## monoclinic HfO2 (P21/c), Rh on Hf's site, net spin 3 μB at charge +2 and 2 μB at charge +1
DD-r2SCAN results
remark: the same atoms are lower as another defect; the spin is unsure; a lower electronic state was found; such values missed their lab check
vertical emission energy for radiative electron capture at charge state +2: 4.53 eV

## 4H-silicon carbide (P63mc), defect pair of As incorporated on the Si sublattice and a C vacancy, on the hexagonal site of C and the hexagonal site of Si, net spin 0 μB at charge +1 and 1 μB at charge 0
DD-r2SCAN results
remark: such values missed their lab check
vertical emission energy for radiative electron capture at charge state +1: 0.76 eV
vertical optical transition energy for electron ionization at q = 0: 1.93 eV
Eem for hole capture at q = 0 (vertical, if radiative): 1.58 eV
vertical photoionisation energy for hole release from charge state +1: 2.74 eV

## beta-silicon nitride, Re incorporated on the Si sublattice, net spin 1 μB at charge +2 and 2 μB at charge +1
hybrid DFT (HSE06) results
remark: such energies were too low in their lab check
vertical emission energy for radiative electron capture at charge state +2: 4.19 eV
vertical optical transition energy for electron ionization at q = +1: 5.77 eV
vertical photoionisation energy for hole release from charge state +2: 1.58 eV

## alpha-quartz silica (P3221), Al incorporated on the Si sublattice, net spin 2 μB at charge +1 and 1 μB at charge 0
DD-r2SCAN results
remark: such values missed their lab check
vertical emission energy for radiative electron capture at charge state +1: 6.94 eV
vertical optical transition energy for electron ionization at q = 0: 10.20 eV
Eem for hole capture at q = 0 (vertical, if radiative): 0.38 eV
vertical photoionisation energy for hole release from charge state +1: 3.64 eV

## wurtzite GaN (P63mc), vacancy of Ga next to interstitial H, net spin 1 μB at charge -1 and 0 μB at charge -2
HISS results
remark: such values missed their lab check
vertical emission energy for radiative electron capture at charge state -1: 1.13 eV
vertical optical transition energy for electron ionization at q = -2: 2.59 eV
Eem for hole capture at q = -2 (vertical, if radiative): 1.47 eV
vertical photoionisation energy for hole release from charge state -1: 2.93 eV

## InGaZnO4 (P2/m), vacancy of In, with its cations ordered, on the In site with 6 O neighbours at a mean 2.19 Å, net spin 1 μB at charge -2 and 0 μB at charge -3
HISS results
remark: such values missed their lab check
vertical emission energy for radiative electron capture at charge state -2: 0.61 eV
vertical optical transition energy for electron ionization at q = -3: 3.26 eV
Eem for hole capture at q = -3 (vertical, if radiative): 0.79 eV
vertical photoionisation energy for hole release from charge state -2: 3.43 eV

## Si (silicon), Ir interstitial, net spin 0 μB at charge +1 and 1 μB at charge 0
DD-r2SCAN results
remark: the spin is unsure; such values missed their lab check
vertical emission energy for radiative electron capture at charge state +1: 0.80 eV
vertical optical transition energy for electron ionization at q = 0: 1.00 eV
Eem for hole capture at q = 0 (vertical, if radiative): 0.15 eV
vertical photoionisation energy for hole release from charge state +1: 0.35 eV

## alpha-alumina (R-3c), P incorporated on the O sublattice, net spin 1 μB at charge 0 and 0 μB at charge -1
hybrid DFT (HSE06) results
remark: such energies were too low in their lab check
vertical emission energy for radiative electron capture at charge state 0: 2.54 eV
vertical optical transition energy for electron ionization at q = -1: 4.90 eV
Eem for hole capture at q = -1 (vertical, if radiative): 3.22 eV
vertical photoionisation energy for hole release from charge state 0: 5.58 eV